Computed values

Compound; Functional; Remark; ΔE_diss(0 K) [eV]
gas-phase dissociation AlH(OiPr) → Al(OiPr) + H; ωB97M-V//ωB97X-D3(BJ); not checked against measurements; 1.28
gas-phase dissociation GeH3Et → GeH3 + C2H5; r2SCAN-D4//ωB97X-D3(BJ); not checked against measurements; 2.88